Simulation summary

We ran r2SCAN+rVV10 on a surface Ti atom (bonded to 8 Si, and to O of the adsorbate; level with the adsorbate-free surface's top heavy atom; one of 2 alike) beside intact adsorbed SO2 on clean C54-TiSi2(001) (coverage 0.64 per nm²) (remark: the thin slab distorts; the surface is metastable, as it has a lower form; at best metastable, as a reacted form is lower) and found that its d_min(Ti–Si) is 2.55 Å, its largest bonded Ti–Si distance is 2.91 Å and its d(Ti–O_ads) is 2.33 Å.